DFT results

Task: estimate the PBEsol result for an isolated sheet of AlN.
Answer: electron affinity 2.10 eV

As measured, GaSe (phase not stated) has an electron affinity of 3.35 eV.
Q: What does PBE+D3(BJ) give for a sheet of γ-GaSe [R3m] (2 layers)?
A: The electron affinity is 3.99 eV.

Task: estimate the PBE result for α-quartz GeO2 (0001) (5.7 Å thick layer).
Answer: electron affinity 6.30 eV

Task: estimate the PBEsol+D3(BJ) result for ilmenite-type SnZnO3 (0001) (14.0 Å thick layer).
Answer: electron affinity 4.87 eV

Task: estimate the rVV10 result for an isolated sheet of rhombohedral WS2 (5 ML) (remark: doubtful).
Answer: electron affinity 4.06 eV

Task: estimate the PBE0@PBE result for antifluorite Na2Te (111) (4.1 Å thick layer).
Answer: electron affinity 1.33 eV

Task: estimate the PBE result for SnSi2 (110) [Imma] (7.7 Å film with H-terminated surfaces).
Answer: electron affinity 3.42 eV

Q: What does r2SCAN give for the (100) surface of CsBaI3 [Pnma] (9.1 Å film)?
A: The electron affinity is 2.09 eV.

Task: estimate the PBEsol result for InTlSe2 (101) [I4/mcm] (7.6 Å thick layer).
Answer: electron affinity 3.66 eV

Task: estimate the PBE result for a (100)-oriented film of Al2O3 (film thickness ~12 Å).
Answer: electron affinity 2.64 eV

Q: What does HSE06@PBE give for ordered Cd0.5Hg0.5S (100) [Pmn21] (12.7 Å thick layer)?
A: The electron affinity is 4.42 eV.

Q: What does PBEsol give for GaInNSb (11-20) [R3m] (7.7 Å thick layer)?
A: The electron affinity is 4.38 eV.

Task: estimate the PBEsol result for Al2InScN4 (11-20) [P3m1] (6.6 Å thick layer).
Answer: electron affinity 3.36 eV

Experimentally, CdTe (zinc blende, F-43m) has an electron affinity of 4.28 eV (300 K).
Q: What does HSE06@PBE give for wurtzite CdTe (10-10) (4.0 Å thick layer)?
A: The electron affinity is 3.27 eV.

Measurements on SnS (Pnma) find an electron affinity of 3.65 eV (single crystal, 300 K, XPS and IPES).
Task: estimate the LDA result for SnS (010) [Pnma] (6.0 Å thick layer).
Answer: electron affinity 4.48 eV

Q: What does PBE give for an isolated sheet of ordered GeS0.5Se0.5 [P21/m] (3 ML)?
A: The electron affinity is 3.57 eV.

Task: estimate the TPSS result for a Br-on-Cl substitution in a sheet of CdCl2 (sublattice concentration 1/24).
Answer: electron affinity 3.80 eV

Q: What does HSE06 give for an isolated sheet of GeAsSe [Pnna] (2 ML)?
A: The electron affinity is 3.70 eV.

Q: What does PBEsol give for ordered Hf0.5Ti0.5O2 (100) [Pmn21] (3.9 Å thick layer)?
A: The electron affinity is 3.34 eV.

Measurements on ZrO2 (phase not stated) find an electron affinity of 2.07 eV.
Task: estimate the PBE result for ferroelectric orthorhombic ZrO2 (100) (5.3 Å thick layer).
Answer: electron affinity 3.42 eV

Task: estimate the PBE result for a (001)-oriented film of SiO2 (film thickness ~9 Å).
Answer: electron affinity 4.57 eV

Task: estimate the PBE0@PBE result for the (11-20) surface of Ga2AlP2As [P3m1] (9.8 Å film).
Answer: electron affinity 3.94 eV

Q: What does PW91 give for a sheet of WMoSeTe3 [C2/m] (2 layers)?
A: The electron affinity is 3.59 eV.

Q: What does LDA give for GaInPAs (100) [Pmn21] (4.1 Å thick layer)?
A: The electron affinity is 3.83 eV.